Formula	Case	Method	Remark	Vertical level above valence band of InAs (charge -1 to 0) [eV]	Relaxation energy after the vertical transition (charge -1 to 0) [eV]	Mass-weighted displacement ΔQ between the charge states (0/-1) [amu^½ Å]
vacant In site near the interface of HfO2 with In-terminated InAs(001)	1.0 Å deep in InAs from its bottom cation-terminated (001) interface with HfO2 (interface 2), site with 2 As and 2 O nearest neighbors	HSE	one site in one model; one charge is only metastable; the defect moves or rebonds away from this site; this method missed its lab check; includes rebonding	0.39	0.30	5.4